At the scalar-relativistic r²SCAN level, an isolated pair of neutral V and Rh atoms (lowest electronic state found, spin-unrestricted) shows an expectation value of S² at a separation of 0.25 Å of 0.00, an expectation value of S² at a separation of 0.3 Å of 0.00, an expectation value of S² at a separation of 0.35 Å of 0.00, an expectation value of S² at a separation of 0.4 Å of 0.00, an expectation value of S² at a separation of 0.45 Å of 0.00 and an expectation value of S² at a separation of 0.5 Å of 2.00. At the rev-vdW-DF2//r²SCAN+rVV10 level, the reaction [C2H6N]* + HfCp2Me2 → Me* + [C2H6N]Hf(C5H5)2Me (HfCp2Me2 = bis(cyclopentadienyl)dimethylhafnium) at a full inhibitor layer of bis(dimethylamino)dimethylsilane (bound by SiMe2(NMe2)2 → SiC4H12N* + C2H6N*; 1.3 per nm²) on bare W(110) (1.48 nm² cell) (remark: not checked against measurements) shows an apparent activation energy relative to the separated reactants of 1.51 eV, an activation barrier relative to the adsorbed state of 2.14 eV, a reaction energy before product desorption, relative to the separated reactants of -0.43 eV and a reaction energy from the separated reactants to the separated products of 0.28 eV. At the r²SCAN on r²SCAN+rVV10 geometries level, a surface O atom (bonded to 2 Hf, and to C of the adsorbate; 0.9 Å below the adsorbate-free surface's top heavy atom) beside intact adsorbed butanal on hydroxylated m-HfO2(-111) with terminal and bridging OH coverages of 2.3 and 2.3 nm⁻² (coverage 0.76 × 10¹⁴ cm⁻²) (remark: a bond of the surface opens) shows a net Bader charge of the oxygen atom in the ground state of -1.25 e and a net Bader charge of the core-ionized oxygen atom, core-hole charge included of -0.76 e. According to PBEsol + defect scattering theory, the Cl interstitial (Cl_i) in palladium monosilicide (Pnma, no. 62) (remark: not checked against measurements; a host atom left its site as it relaxed) has a direction-averaged residual resistivity per atomic percent in the dilute limit of 62.8 μΩ cm per at.%. At the PBEsol level, randomly placed C atoms on Si sites in WSi2 (I4/mmm) (3.2 per 100 lattice sites, or 5% of the Si sites) (remark: many defects may have changed form on relaxing) shows an RMS atomic displacement from lattice sites of 0.13 Å and a largest principal strain against the perfect crystal at equal volume (in any cell, uncertain by up to 2 points) of 0.9 %. At the optB88-vdW//rev-vdW-DF2 level, the reaction Rh(acac)3* + H* → Rh(acac)2* + Hacac* on Rh(111) precovered with 7.6 H per nm² (1.57 nm² cell, Hacac: acetylacetone (enol), acac: acetylacetonate) (remark: the same calculation in rev-vdW-DF2 missed its lab check on clean surfaces' barriers; the barrier may be too high, as the path starts above the reactants' lowest state; DFT didn't follow the whole path) shows a transition-state energy relative to the separately adsorbed reactants of 1.85 eV. At the ωB97M(2)//PBE0-D3(BJ) level, the gas-phase reaction HfCl3(NEtMe) → HfCl2(NEtMe) + Cl (remark: not checked against measurements) shows a BDE_298 of 513.6 kJ/mol. At the harmonic transition-state theory on RPBE//rev-vdW-DF2 level, the decomposition of adsorbed SiClOH to adsorbed SiOH and adsorbed Cl on the silicon-terminated (10-11) face of hexagonal MoSi2 shows a log10 of the rate constant of the forward reaction in s⁻¹ at 200 °C of 10.1, a log10 of the rate constant of the forward reaction in s⁻¹ at 300 °C of 10.8, a log10 of the rate constant of the forward reaction in s⁻¹ at 400 °C of 11.2 and a log10 of the reverse rate coefficient in s⁻¹ per surface site at 300 °C, for unit coverages of the reacting species of 7.8. At the B2GP-PLYP-D3(BJ)//ωB97X-D3(BJ) level, the gas-phase dissociative electron attachment e⁻ + GeH2Et → GeH2 + C2H5⁻ (remark: not checked against measurements) shows a thermochemical onset at 0 K of 2.36 eV. At the HSE06 level, a missing C atom near the interface of SiO2 on the polar faces of 4H-SiC (4H-SiC(000-1) C face against SiO2, interface 2, 5.8 Å into the 4H-SiC, 4 Si nearest neighbours) (remark: one site in one model) shows a net magnetic moment (spin only) in charge state -1 of 1 μ_B, a minimum silicon–silicon separation across the vacancy in the -1 charge state of 2.53 Å and a maximum on-site spin moment from Hirshfeld partitioning, on Si, charge state -1 of 0.23 μ_B. At the scalar-relativistic r²SCAN level, an isolated system of one neutral fluorine atom and one neutral germanium atom (lowest state found, E_int/Vnn, with Vnn the nuclear repulsion energy) (remark: not checked against measurements) shows a V(r)/[Z₁Z₂e²/(4πε₀r)] at a separation of 0.15 Å of 0.350, a V(r)/[Z₁Z₂e²/(4πε₀r)] at a separation of 0.2 Å of 0.267, a V(r)/[Z₁Z₂e²/(4πε₀r)] at a separation of 0.25 Å of 0.212, a V(r)/[Z₁Z₂e²/(4πε₀r)] at a separation of 0.3 Å of 0.170, a V(r)/[Z₁Z₂e²/(4πε₀r)] at a separation of 0.35 Å of 0.134 and a V(r)/[Z₁Z₂e²/(4πε₀r)] at a separation of 0.4 Å of 0.106. According to ωB97M-V//ωB97X-D3(BJ), the NH2⁻ + H dissociation channel of electron attachment to an isolated NH3 molecule (remark: not checked against measurements) has a thermochemical onset at 0 K of 3.87 eV. According to HSE06 on r²SCAN geometries, an In atom (neighbours O at 2.14, 2.16, 2.25 and 2.27 Å; nearest metal Ga at 3.06 Å; 2.02 Å from the defect) with the most spin in its sphere at an O vacancy holding one H (charge 0; as H on metal; the missing O was bonded to 2 In and 1 Ga; nearest metals In at 2.0 Å, Zn at 2.2 Å, Zn at 2.6 Å, Zn at 2.7 Å and Ga at 2.9 Å) in InGaZnO4 (amorphous, quench rate = 270 K/ps) (remark: a learned potential made the glass; it may ionize in a larger cell) has a s-channel spin population in the atom's projector augmented-wave sphere of 0.218 electrons, a spin-up minus spin-down p occupancy of the atom's PAW sphere of 0.065 electrons and an on-site d spin population (PAW sphere) of 0.004 electrons. At the LDA level, wz-Ga0.75Sc0.25N with a cation-site B concentration of 12.5% (σ = 0, monodomain, single SQS configuration, Ga30Sc12B6N48) (remark: the same calculation in r2SCAN+rVV10 missed its lab check) shows a piezoelectric coefficient d33 of 14.5 pm/V, a piezoelectric coefficient d31 of -5.5 pm/V, a piezoelectric coefficient d15 of -2.4 pm/V and a d33,f (clamped film, along c) of 8.97 pm/V. At the r²SCAN+rVV10 level, a surface Si atom (bonded to 3 Co and Si, and to N of the adsorbate; 0.1 Å above the adsorbate-free surface's top heavy atom) beside intact adsorbed HfCp(NMe2)3 on pristine CoSi2(111) terminated by a complete Si–Co–Si triple layer (coverage 0.91 × 10¹⁴ cm⁻²) shows a distance from Si to its nearest bonded Co neighbour of 2.26 Å, a longest Si–Co bond of 2.32 Å, a silicon–silicon bond length of 2.60 Å and a Si–N(ads) bond length of 1.88 Å. According to a collision-limit estimate on r²SCAN-D4//PBE0-D3(BJ), the gas-phase reaction GaMe2(CH2SiMe3) → GaMe2 + CH2SiMe3 (remark: not checked against measurements) has an upper limit of log10 k∞ (k∞ in s⁻¹) at 200 °C of -13.5, an upper limit of log10 k∞ (k∞ in s⁻¹) at 300 °C of -7.8 and an upper limit of log10 k∞ (k∞ in s⁻¹) at 400 °C of -3.7.